Rb2Sm2ZrSe6 [C2/m]; r²SCAN+rVV10; energy separation between the two highest valence bands: 0.00 eV
C24H40N2O12 [#2]; r²SCAN+rVV10; energy separation between the two highest valence bands: 0.35 eV
CuAsTeSe [R3m]; r²SCAN+rVV10; energy separation between the two highest valence bands: 0.00 eV
TlPaOS2 [P4/mmm]; DFT-r2SCAN; energy separation between the two highest valence bands: 0.27 eV